B20 NiSi (P213) was studied in PBEsol, where its density of states within about 0.2 eV of the Fermi energy equals 0.342 states/eV per atom.
Within LDA (VWN), trigonal MnCr2Co (#156) is found to have a density of states within about 0.2 eV of the Fermi energy of 1.395 states/eV per atom and an average v_F of 2.286 10⁵ m/s.
Within MS2, a 2D sheet of SnTe2 is found to have a density of states within about 0.2 eV of the Fermi energy of 0.372 states/eV per atom.
HfMoNbN3 (Imm2) was studied in r2SCAN (remark: doubtful: the average over energy may be far from the value at the Fermi level itself, and can even change the other way), where its density of states within about 0.2 eV of the Fermi energy equals 0.283 states/eV per atom.
hexagonal ZnAl2GeO6 (#187) (under an applied pressure of 4.5 GPa) was studied in LDA+SOC, where its density of states within about 0.2 eV of the Fermi energy equals 0.077 states/eV per atom.
HfMoN2 (P-6m2) was studied in LDA, where its density of states within about 0.2 eV of the Fermi energy equals 0.621 states/eV per atom and its average v_F equals 2.869 10⁵ m/s.
Experiment gives Ni2MnGa (Fm-3m) an ordered moment of 3.86 μB (L2_1, for Mn). Within PBE, cubic Heusler Ni2MnGa is found to have a density of states within about 0.2 eV of the Fermi energy of 0.696 states/eV per atom, an average v_F of 4.241 10⁵ m/s, a spin polarization near the Fermi level of -33.40 % and a largest atomic spin magnetic moment of 3.314 Bohr magnetons.
ScLuTi2O6 (P-3m1) (+1.6% biaxial strain in the (10-10) plane) was studied in vdW-DF-C09, where its density of states within about 0.2 eV of the Fermi energy equals 0.462 states/eV per atom, its spin polarization near the Fermi level equals 52.68 % and its largest atomic spin magnetic moment equals 0.455 Bohr magnetons.
tetragonal RbCuScN2 (#115) was studied in r2SCAN, where its density of states within about 0.2 eV of the Fermi energy equals 0.182 states/eV per atom, its spin polarization near the Fermi level equals 34.65 % and its largest atomic spin magnetic moment equals 0.356 Bohr magnetons.
Within RPBE, orthorhombic Ta2W3 (#69) (uniaxially strained by +1% along [100]) is found to have a density of states within about 0.2 eV of the Fermi energy of 0.580 states/eV per atom.
Within WC, trigonal Sb2GaP2As (#156) (at the lattice parameters of In2GaP2As) is found to have a density of states within about 0.2 eV of the Fermi energy of 0.417 states/eV per atom.
Within LDA, a 2D sheet of HfReS2Se2 (at the lattice parameters of MoReS2Se2) is found to have a density of states within about 0.2 eV of the Fermi energy of 0.507 states/eV per atom.
InPb (Pm-3m) was studied in PW91, where its density of states within about 0.2 eV of the Fermi energy equals 0.512 states/eV per atom, its average v_F equals 12.51 10⁵ m/s, its stiffness matrix element C11 equals 35.42 GPa, its stiffness matrix element C12 equals 40.13 GPa and its stiffness matrix element C44 equals 11.91 GPa.
Within PBEsol, orthorhombic ZnCuSi2 (#31) is found to have a density of states within about 0.2 eV of the Fermi energy of 0.369 states/eV per atom.
tetragonal Zr2Ni (#140) was studied in AM05, where its density of states within about 0.2 eV of the Fermi energy equals 1.022 states/eV per atom.
Pt (Fm-3m) was studied in LDA, where its density of states within about 0.2 eV of the Fermi energy equals 1.762 states/eV per atom and its average v_F equals 4.394 10⁵ m/s.
tetragonal HgPtBi (#129) (under an applied pressure of 1.5 GPa) was studied in PBE (remark: doubtful), where its density of states within about 0.2 eV of the Fermi energy equals 0.493 states/eV per atom.
cubic Zr3Cd (#221) (at the lattice parameters of Zr3Al) was studied in r2SCAN, where its density of states within about 0.2 eV of the Fermi energy equals 0.828 states/eV per atom and its average v_F equals 3.130 10⁵ m/s.
monoclinic Te (#12) was studied in r2SCAN (remark: doubtful: the k-mesh, or the interpolation on it, may be too coarse), where its density of states within about 0.2 eV of the Fermi energy equals 0.150 states/eV per atom.
hexagonal ReWS4 (#187) was studied in LDA, where its density of states within about 0.2 eV of the Fermi energy equals 0.579 states/eV per atom.
rhombohedral Pb2ZrNbO6 (#160) was studied in PBEsol, where its density of states within about 0.2 eV of the Fermi energy equals 0.374 states/eV per atom and its energy per atom referenced to the P4/mmm structure equals -11.51 meV/atom.
Within r2SCAN, cubic TlBi (#221) is found to have a density of states within about 0.2 eV of the Fermi energy of 0.593 states/eV per atom.
Within PBE, TaVTe8 (P422) (+3.6% biaxial strain in the (110) plane, other dimensions held) is found to have a density of states within about 0.2 eV of the Fermi energy of 0.287 states/eV per atom, a spin polarization near the Fermi level of -4.03 %, a largest atomic spin magnetic moment of 1.037 Bohr magnetons, an E_strain of 16.57 meV/atom and a mean biaxial stress (tension positive) of 2.260 GPa.
Within LDA, cubic Cr6Cu2CN (#225) ((111) biaxial strain, ε = +1.2%) is found to have a density of states within about 0.2 eV of the Fermi energy of 1.359 states/eV per atom.